compound, symmetry, system, functional, remark, result
low-temperature orthorhombic lanthanum cuprate, -, "neutral V_Cu, Cu-rich", DFT-r2SCAN, -, unrelaxed defect formation energy 2.41 eV; variation of the total magnetic moment 1 μ_B
Sr2InTaO6, C2/m, Pm_Sr, DFT-HSE06, 4f levels left out, transition level ε(+/-) measured from the VBM 5.06 eV; transition level ε(+/-) measured down from the CBM 0.66 eV